{"formula": "bare tungsten(110)", "case": "reaction HfCp(OMe)3 → Hf(C5H5)(OMe)2* + OMe* (HfCp(OMe)3 = (cyclopentadienyl)trimethoxohafnium) at a full inhibitor layer of bis(dimethylamino)dimethylsilane (bound by SiMe2(NMe2)2 → SiC4H12N* + C2H6N*; 1.3 per nm²), 1.48 nm² cell, gas at 10 Pa", "xc": "transition-state theory on r2SCAN+rVV10", "remark": "not checked against measurements; a spectator ligand has slipped on or left its metal; an unconfirmed saddle; the inhibitors move aside, over an unknown barrier; with estimated vibrations", "log10 of the prefactor of the reaction from the adsorbed state in s⁻¹ (250 °C)": 8.2, "log10 of the rate constant of the reaction from the adsorbed state in s⁻¹ (250 °C)": -10.2}
{"formula": "amorphous SiO2 with 4.1 OH per nm²", "case": "reaction BuNH2 → C4H10N* + H* (by N-H scission, opening one of the surface's Si-O bonds; BuNH2 = butylamine), 1.45 nm² cell, gas at 10 Pa", "xc": "transition-state theory on r2SCAN+rVV10", "remark": "this method missed its lab check on sticking probabilities; one patch of a glass that a learned potential made; the slab has a lower form; with estimated vibrations", "log10 of the prefactor of the reaction from the adsorbed state in s⁻¹ (250 °C)": 12.5, "log10 of the rate constant of the reaction from the adsorbed state in s⁻¹ (250 °C)": -2.2}
{"formula": "amorphous TiO2 with 4.1 OH/nm²", "case": "reaction O-[C4H12NSi]* + HfCl4 → O-HfCl3* + [C4H12NSi]Cl* at a full inhibitor layer of bis(dimethylamino)dimethylsilane (bound by SiMe2(NMe2)2 + H* → SiC4H12N* + C2H7N; 2.0 per nm²), 1.46 nm² cell, gas at 10 Pa", "xc": "transition-state theory on r2SCAN+rVV10", "remark": "not checked against measurements; one patch of a glass that a learned potential made; with estimated vibrations", "log10 of the prefactor of the reaction from the adsorbed state in s⁻¹ (250 °C)": 13.1, "log10 of the rate constant of the reaction from the adsorbed state in s⁻¹ (250 °C)": 2.8}
{"formula": "bare copper(111)", "case": "reaction Zr(NMe2)4 → Zr(NMe2)3* + NMe2* (Zr(NMe2)4 = tetrakis(dimethylamido)zirconium) at a full inhibitor layer of acetylacetone (enol) (bound by Hacac → C5H7O2* + ½ H2; 2.7 per nm²), less one molecule per cell,, 1.48 nm² cell, gas at 10 Pa", "xc": "transition-state theory on r2SCAN+rVV10", "remark": "not checked against measurements; the inhibitors move aside, over an unknown barrier; with estimated vibrations", "log10 of the prefactor of the reaction from the adsorbed state in s⁻¹ (250 °C)": 13.1, "log10 of the rate constant of the reaction from the adsorbed state in s⁻¹ (250 °C)": 8.1}
{"formula": "bare ruthenium(0001)", "case": "reaction Ta(NtBu)(NMe2)3 → Ta(NtBu)(NMe2)2* + NMe2* (Ta(NtBu)(NMe2)3 = (tert-butylimido)tris(dimethylamido)tantalum), 1.01 nm² cell, gas at 10 Pa", "xc": "transition-state theory on r2SCAN+rVV10", "remark": "this method missed its lab check on sticking probabilities; crowded by its periodic images", "log10 of the prefactor of the reaction from the adsorbed state in s⁻¹ (250 °C)": 13.1, "log10 of the rate constant of the reaction from the adsorbed state in s⁻¹ (250 °C)": 9.6}
{"formula": "bare TiN(100)", "case": "reaction [C2H3O2]* + Ru(C6H6)(chd) → [C2H3O2]Ru(C6H6)* + chd (Ru(C6H6)(chd) = (benzene)(1,3-cyclohexadiene)ruthenium) at a full inhibitor layer of acetic acid (bound by AcOH → C2H3O2* + ½ H2; 5.6 per nm²), less one molecule per cell,, 1.78 nm² cell, gas at 10 Pa", "xc": "transition-state theory on r2SCAN+rVV10", "remark": "not checked against measurements; from a constrained structure, not a true saddle; its electronic state is in doubt; with estimated vibrations", "log10 of the prefactor of the reaction from the adsorbed state in s⁻¹ (250 °C)": 13.0, "log10 of the rate constant of the reaction from the adsorbed state in s⁻¹ (250 °C)": -28.2}
{"formula": "amorphous MoO3 with 4.1 OH per nm² (a model of molybdenum's native oxide)", "case": "reaction Ru(tmm)(CO)3 → Ru(tmm)(CO)2* + CO (Ru(tmm)(CO)3 = tricarbonyl(trimethylenemethane)ruthenium), 1.46 nm² cell, gas at 10 Pa", "xc": "transition-state theory on r2SCAN+rVV10", "remark": "this method missed its lab check on sticking probabilities; a lower path may exist; its electronic state is in doubt; may be too low, as electrons probably enter the slab's coarsely sampled conduction band; one patch of a glass that a learned potential made; with estimated vibrations", "log10 of the prefactor of the reaction from the adsorbed state in s⁻¹ (250 °C)": 13.2, "log10 of the rate constant of the reaction from the adsorbed state in s⁻¹ (250 °C)": -4.9}
{"formula": "Si(100) (2×1) reconstructed surface with every dimer atom capped by one H", "case": "reaction Si-H* + PH2(tBu) → Si-PH(tBu)* + H2 (PH2(tBu) = (tert-butyl)phosphine), 1.18 nm² cell, gas at 10 Pa", "xc": "transition-state theory on r2SCAN+rVV10", "remark": "this method missed its lab check on sticking probabilities; with estimated vibrations", "log10 of the prefactor of the reaction from the adsorbed state in s⁻¹ (250 °C)": 12.1, "log10 of the rate constant of the reaction from the adsorbed state in s⁻¹ (250 °C)": -5.0}
{"formula": "amorphous Al2O3 at 7.2 OH per nm² with surface O-MoOCl3* formed via O-H* + MoOCl4 → O-MoOCl3* + HCl", "case": "reaction MoOCl3* + H2 → MoHCl3(OH)*, 1.11 nm² cell, gas at 10 Pa", "xc": "transition-state theory on r2SCAN+rVV10", "remark": "not checked against measurements; one patch of a glass that a learned potential made; the slab has a lower form; with estimated vibrations", "log10 of the prefactor of the reaction from the adsorbed state in s⁻¹ (250 °C)": 11.1, "log10 of the rate constant of the reaction from the adsorbed state in s⁻¹ (250 °C)": -6.5}
{"formula": "bare molybdenum(110)", "case": "reaction GaMe3 → GaMe2* + Me* (GaMe3 = trimethylgallium) at a full inhibitor layer of (dimethylamino)trimethylsilane (bound by SiMe3(NMe2) → SiC5H14N* + ½ H2; 2.0 per nm²), less one molecule per cell,, 1.54 nm² cell, gas at 10 Pa", "xc": "transition-state theory on r2SCAN+rVV10", "remark": "not checked against measurements; from a constrained structure, not a true saddle; the true top may be higher; with estimated vibrations", "log10 of the prefactor of the reaction from the adsorbed state in s⁻¹ (250 °C)": 13.1, "log10 of the rate constant of the reaction from the adsorbed state in s⁻¹ (250 °C)": 9.1}
{"formula": "NiSi(010) without adsorbates, in the Pnma convention that takes b as the shortest axis", "case": "reaction SiMe3(NMe2) → SiMe3* + NMe2* (SiMe3(NMe2) = (dimethylamino)trimethylsilane), 1.13 nm² cell, gas at 10 Pa", "xc": "transition-state theory on r2SCAN+rVV10", "remark": "this method missed its lab check on sticking probabilities; the slab has a lower form", "log10 of the prefactor of the reaction from the adsorbed state in s⁻¹ (250 °C)": 11.8, "log10 of the rate constant of the reaction from the adsorbed state in s⁻¹ (250 °C)": 2.5}
{"formula": "amorphous HfO2 with 6.7 OH/nm²", "case": "reaction O-H* + HfCpCl3 → O-HfCl3* + CpH (HfCpCl3 = trichloro(cyclopentadienyl)hafnium) at a full inhibitor layer of bis(dimethylamino)dimethylsilane (bound by SiMe2(NMe2)2 + H* → SiC4H12N* + C2H7N; 1.7 per nm²), 1.19 nm² cell, gas at 10 Pa", "xc": "transition-state theory on r2SCAN+rVV10", "remark": "not checked against measurements; one patch of a glass that a learned potential made; with estimated vibrations", "log10 of the prefactor of the reaction from the adsorbed state in s⁻¹ (250 °C)": 12.0, "log10 of the rate constant of the reaction from the adsorbed state in s⁻¹ (250 °C)": 1.5}
{"formula": "non-crystalline Si3N4 with 4.3 surface NH2 and 4.3 surface NH per square nanometer", "case": "reaction [C2F3O2]* + MoCl5 → Cl* + [C2F3O2]MoCl4 at a full inhibitor layer of CF3COOH (bound by CF3COOH + NH2* → C2O2F3* + NH3; 3.4 per nm²), less one molecule per cell,, 1.16 nm² cell, gas at 10 Pa", "xc": "transition-state theory on r2SCAN+rVV10", "remark": "not checked against measurements; its edge-sharing tetrahedra may be unusually reactive; one patch of a glass that a learned potential made; the slab has a lower form; with estimated vibrations", "log10 of the prefactor of the reaction from the adsorbed state in s⁻¹ (400 °C)": 13.2, "log10 of the rate constant of the reaction from the adsorbed state in s⁻¹ (400 °C)": -6.2}
{"formula": "bare tetragonal W2N(001), of the β-Mo2N type", "case": "reaction H2 → H* + H* (with one H going to the surface's N), 1.46 nm² cell, gas at 10 Pa", "xc": "transition-state theory on r2SCAN+rVV10", "remark": "this method missed its lab check on barriers; the adsorbed molecule has a nearly broken bond; the slab has a lower form; with estimated vibrations", "log10 of the prefactor of the reaction from the adsorbed state in s⁻¹ (250 °C)": 13.4, "log10 of the rate constant of the reaction from the adsorbed state in s⁻¹ (250 °C)": 1.3}